formula  system  theory  remark  result
polar orthorhombic (Pca21) HfO2 with Er on 6.25% of the cation sites and compensating vacancies on 1.56% of the O sites  (001) film at +2% biaxial strain, one quasi-random Hf30Er2O63 cell, lowest unconstrained path found for polarization reversal in 32 formula units  r²SCAN+rVV10  not checked against measurements; the path passes a structure below both polar states; the saddle is unconfirmed; its saddle is one of uniform reversal  ΔEsw (switching barrier) 8.9 meV per formula unit
Mg/Nb co-substituted Pca2₁ HfO2 (Mg on 6.25% of cation sites, Nb on 12.5% of cation sites)  zero stress, single Hf26Nb4Mg2O64 SQS, homogeneous polarization switching via Pbcm, O ions crossing the cation planes  r²SCAN  not checked against measurements  ΔEsw (switching barrier) 171.2 meV per formula unit; end-point energy difference of the switching path (final minus initial) at fixed dopant arrangement 4.6 meV per formula unit; spontaneous polarisation along c, taken as half the switched charge 71.5 μC/cm²
polar orthorhombic (Pca21) Hf0.25Zr0.75O2 with Sc on 6.25% of the cation sites and compensating vacancies on 1.56% of the O sites  0 GPa, one Zr23Hf7Sc2O63 quasirandom supercell, spatially uniform +P to −P switching, tetragonal pathway  r²SCAN  not checked against measurements  ΔEsw (switching barrier) 35.5 meV per formula unit; end-point energy difference of the switching path (final minus initial) at fixed dopant arrangement 4.4 meV per formula unit; spontaneous polarisation along c, taken as half the switched charge 48.0 μC/cm²
polar orthorhombic (Pca21) Hf0.5Zr0.5O2 with La on 3.12% of the cation sites and H on 1.56% of the anion sites  stress-free, one quasi-random Zr16Hf15LaO63H cell, uniform polarization reversal with the polar and spacer layers swapping roles  HSE06 on r²SCAN+rVV10 geometries  not checked against measurements; may be too low, as this method's own top may lie elsewhere; another path to the same state is lower  ΔEsw (switching barrier) 48.9 meV per formula unit
HfO2 in the polar orthorhombic (Pca2₁) phase with anion-site N (3.12%) and compensating vacancies on 1.56% of the O sites  (001) film at 0% biaxial strain, Hf32O61N2 cell, lowest unconstrained path found for polarization reversal in 32 formula units  r²SCAN+rVV10  not checked against measurements; the path passes a structure below both polar states  ΔEsw (switching barrier) 43.5 meV per formula unit
N,Cl-codoped polar orthorhombic ZrO2 (Pca2_1) with N on 3.12% and Cl on 3.12% of the anion sites  stress-free Zr32O60N2Cl2 supercell, lowest-barrier unconstrained polarization reversal pathway found in 32 f.u.  PBEsol  not checked against measurements  ΔEsw (switching barrier) 44.3 meV per formula unit
wurtzite GaN alloyed with Mg and Hf at 8.33% and 8.33% of the cation sites, respectively  (0001) epitaxial film, +2% biaxial strain, alloy modeled by one Ga40Mg4Hf4N48 SQS, polarization reversal of 48 formula units along the lowest path found without constraints  PBEsol  not checked against measurements  ΔEsw (switching barrier) 87.6 meV per formula unit
polar orthorhombic (Pca21) HfO2 with Al on 12.5% of the cation sites and compensating vacancies on 3.12% of the O sites  (111) epitaxial film, biaxial strain of -2%, alloy modelled by one Hf28Al4O62 SQS, spatially uniform switching by oxygen transit through the metal planes, via Pbcm  r²SCAN  not checked against measurements; a more distorted form of the stress-free polar phase is lower  ΔEsw (switching barrier) 169.6 meV per formula unit; end-point energy difference of the switching path (final minus initial) at fixed dopant arrangement 2.5 meV per formula unit; spontaneous polarisation along c, taken as half the switched charge 84.3 μC/cm²
wurtzite GaN with Sr on 8.33% of the cation sites and Hf on 8.33% of the cation sites  stress-free, one quasi-random Ga40Sr4Hf4N48 cell, lowest unconstrained path found for polarization reversal in 48 formula units  PBEsol  not checked against measurements  ΔEsw (switching barrier) 81.6 meV per formula unit
Cd-doped wurtzite ZnS with Cd on 41.7% of cation sites  unstressed, one Zn28Cd20S48 SQS, +P to −P along the lowest unconstrained path located, 48 f.u. switched  r²SCAN  not checked against measurements  ΔEsw (switching barrier) 70.4 meV per formula unit
polar orthorhombic (Pca21) HfO2 with Al on 6.25% of the cation sites and W on 3.12% of the cation sites  stress-free, one quasi-random Hf29Al2WO64 cell, lowest unconstrained path found for polarization reversal in 32 formula units  r²SCAN+rVV10  not checked against measurements  ΔEsw (switching barrier) 38.9 meV per formula unit
polar o-phase of ZrO2 (Pca2₁)  (011) thin film, +1% biaxial misfit strain, collective polarization reversal passing through the tetragonal structure  PBEsol  not checked against measurements  ΔEsw (switching barrier) 45.0 meV per formula unit; spontaneous polarisation along c, taken as half the switched charge 51.9 μC/cm²
polar orthorhombic HfO2 (space group Pca2_1) with 3.12% of the cations replaced by Sc and 1.56% of the anions replaced by H  zero stress, single Hf31ScO63H SQS, homogeneous polarization switching via Pbcm, O ions crossing the cation planes  PBEsol  not checked against measurements  ΔEsw (switching barrier) 165.0 meV per formula unit; end-point energy difference of the switching path (final minus initial) at fixed dopant arrangement -0.1 meV per formula unit; spontaneous polarisation along c, taken as half the switched charge 67.1 μC/cm²
Zn/W co-substituted Pca2₁ ZrO2 (Zn on 3.12% of cation sites, W on 3.12% of cation sites)  0 GPa, one Zr30ZnWO64 quasirandom supercell, spatially uniform +P to −P switching, tetragonal pathway  r²SCAN+rVV10  not checked against measurements  ΔEsw (switching barrier) 34.6 meV per formula unit; end-point energy difference of the switching path (final minus initial) at fixed dopant arrangement -1.2 meV per formula unit; spontaneous polarisation along c, taken as half the switched charge 52.8 μC/cm²
wurtzite AlN with Y on 8.33% of the cation sites  (0001) film at -2% biaxial strain, one quasi-random Al44Y4N48 cell, lowest unconstrained path found for polarization reversal in 48 formula units  LDA  not checked against measurements  ΔEsw (switching barrier) 77.2 meV per formula unit
La/Ta co-substituted Pca2₁ HfO2 (La on 6.25% of cation sites, Ta on 6.25% of cation sites)  (001) thin film, in-plane biaxial strain -2%, one Hf28La2Ta2O64 quasirandom supercell, homogeneous ferroelectric switching along the polar/spacer layer-exchange path  HSE06 on r²SCAN+rVV10 geometries  not checked against measurements  ΔEsw (switching barrier) 58.7 meV per formula unit
wurtzite AlN alloyed with Be and Ti at 16.7% and 16.7% of the cation sites, respectively  zero pressure, single Al32Be8Ti8N48 SQS realization, uniform (no nucleation or domain walls) switching through the layered hexagonal structure  LDA  not checked against measurements  ΔEsw (switching barrier) 98.7 meV per formula unit; end-point energy difference of the switching path (final minus initial) at fixed dopant arrangement 0.4 meV per formula unit; spontaneous polarisation along c, taken as half the switched charge 128.4 μC/cm²
polar orthorhombic (Pca21) ZrO2 with La on 6.25% of the cation sites and compensating vacancies on 1.56% of the O sites  (001) epitaxial film, -1% biaxial strain, alloy modeled by one Zr30La2O63 SQS, polarization reversal of 32 formula units along the lowest path found without constraints  r²SCAN  not checked against measurements  ΔEsw (switching barrier) 30.5 meV per formula unit